Computed values

Task: estimate the HSE result for a (010)-oriented surface of intermetallic Sr4Ag (Fdd2, orthorhombic) (3.8 Å slab).
Answer: theoretical band gap 0.0 eV

Task: estimate the PET-OMAD-S (machine-learned potential) result for the neutral As self-interstitial in Ca8As5Se (I-4, tetragonal) (28-atom supercell, referenced to the pure elements).
Answer: formation energy 1.2 eV

Q: What does HSE give for substitutional vanadium on the W site (site 2 of 2) in tungsten chromium nitride (W3Cr2N5) (P-6m2, hexagonal) (1/12 substitution) (remark: doubtful: the cell isn't fully relaxed)?
A: The density of states within about 0.4 eV of the Fermi level is 0.442 states/eV per atom.

Q: What does GGA-PBEsol give for substitutional F on the O site (site 2 of 2) in Cs4O5At (I4, tetragonal) (1/15 substitution)?
A: The substitution energy is -3.2 eV.

Q: What does HSE give for a (11-20)-oriented surface of Hf2CSe MAX phase (8.5 Å slab)?
A: The work function is 3.7 eV.

Q: What does HSE give for the (010) surface of Ca4PBr5 (C2/m) (4.2 Å film)?
A: The electron affinity is 2.6 eV.

Q: What does BEEF-vdW give for a neutral Nb-on-Ta antisite defect (site 2 of 2) in tantalum niobium vanadium nitride (Ta2NbV2N5) (P3m1, trigonal) (periodic cell with 40 atoms)?
A: The density of states within about 0.4 eV of the Fermi level is 0.162 states/eV per atom.

Task: estimate the r²SCAN result for NdIrInAlGa3 (Fmmm) (remark: not the ground state).
Answer: net magnetic moment 0.5 μB per atom

Q: What does r²SCAN give for a neutral Te vacancy defect in a sheet of ordered ZrSe1.5Te0.5 (36-atom supercell, referenced to the pure elements)?
A: The formation energy is 2.2 eV.

Q: What does TASK give for a (001)-oriented surface of lead tin sulfide (Pb2SnS3) (Immm, orthorhombic) (12.4 Å slab)?
A: The ionization potential is 3.8 eV.

Q: What does r²SCAN give for a (11-20)-oriented surface of intermetallic Sc2Ir3Zn (P-3m1, trigonal) (13.3 Å slab)?
A: The surface energy is 2.1 J/m².

Task: estimate the HSE result for a (10-10)-oriented surface of calcium vanadium germanide (CaVGe3) (P63/mmc, hexagonal) (15.9 Å slab) (remark: doubtful: it includes the strain energy of another functional's geometry).
Answer: surface energy 0.9 J/m²

Task: estimate the r2SCAN+rVV10 result for a two-dimensional crystal of AuSb2S2 (P21/m, monoclinic) (1 layer thick).
Answer: cleavage energy 0.8 J/m²

Task: estimate the N12 result for Au substituting for Pt in PtPdGe4 (R-3m) (1 in 4).
Answer: substitution energy 1.4 eV

Q: What does MACE-MPA-0 (machine-learned potential) give for cesium tantalum bromide (Cs2TaBr6) (Fm-3m, cubic)?
A: The formation energy is -1.5 eV per atom.

Q: What does DFT-LDA give for a (010)-oriented surface of AlIn2N2P (Imm2, orthorhombic) (10.0 Å slab)?
A: The density of states within about 0.2 eV of the Fermi level is 0.112 states/eV per atom.